1. Cu2GeTe3 (No. 44): PBEsol D(E) averaged from about 0.2 eV below to about 0.2 eV above EF 0.176 states/eV per atom
2. Ba2PbSn2O7 (I4/mmm), at 10 GPa: GAM calculated band gap Eg 2.57 eV